Computed values

Q: What does r2SCAN give for Ga2SeTe2 quintuple layer of α-In2Se3 type (Te-Ga-Te-Ga-Se from the top) (reversed polarity (4-fold metal at top), cell clamped to the polar one (4-fold metal at bottom)) (remark: not checked against measurements; the gap closes away from the polar form, so it's sensitive to the k-mesh; the polar form is unstable)?
A: The E − E_polar is 25.60 meV per 5-atom cell.

Q: What does LDA give for an α-In2Se3-type monolayer of In2Se2Te (Se-In-Se-In-Te from the bottom) (vs. polar structure (tetrahedral metal below), AbCaB phase with octahedral metals and centred middle anion, lattice fixed to that of the polar structure) (remark: not checked against measurements; rough, as the gap is nearly or fully closed; the gap closes away from the polar form, so it's sensitive to the k-mesh)?
A: The E − E_polar is 111.67 meV per 5-atom cell.

Task: estimate the r2SCAN result for monolayer α-In2Se3 (at -2% biaxial strain, in a form with sixfold metals and the middle anion off-centre, on the polar form's lattice) (remark: not checked against measurements).
Answer: E − E_polar 5.60 meV per 5-atom cell

Task: estimate the r2SCAN+rVV10 result for Al2SeTe2 quintuple layer of α-In2Se3 type (Te-Al-Te-Al-Se from the top) (the polar form is the one with its fourfold metal below, in a form with sixfold metals and the middle anion off-centre, on its own relaxed lattice) (remark: not checked against measurements).
Answer: E − E_polar 85.23 meV per 5-atom cell

Task: estimate the LDA result for monolayer Ga2Te3 in the α-In2Se3 structure (in a form with both metals fourfold, on the polar form's lattice) (remark: not checked against measurements; rough, as the gap is nearly or fully closed; the gap closes away from the polar form, so it's sensitive to the k-mesh; the polar form is unstable).
Answer: E − E_polar -37.76 meV per 5-atom cell

Task: estimate the r2SCAN result for In2SSe2 quintuple layer of α-In2Se3 type (Se-In-Se-In-S from the top) (vs. polar structure (tetrahedral metal below), AbCaB phase with octahedral metals and centred middle anion, lattice fixed to that of the polar structure) (remark: not checked against measurements).
Answer: E − E_polar 84.56 meV per 5-atom cell

Task: estimate the PBEsol result for an α-In2Se3-type monolayer of GaInSSe2 (Se-Ga-S-In-Se from the bottom) (the polar form is the one with its fourfold metal below, in a form with the polarity reversed, on its own relaxed lattice) (remark: not checked against measurements).
Answer: E − E_polar 472.09 meV per 5-atom cell

Q: What does LDA give for GaInTe3 monolayer, α-In2Se3 structure, tellurium-gallium-tellurium-indium-tellurium from the bottom (vs. polar structure (tetrahedral metal below), AbCaB phase with octahedral metals and centred middle anion, lattice fixed to that of the polar structure) (remark: not checked against measurements; the gap closes away from the polar form, so it's sensitive to the k-mesh)?
A: The E − E_polar is 325.17 meV per 5-atom cell.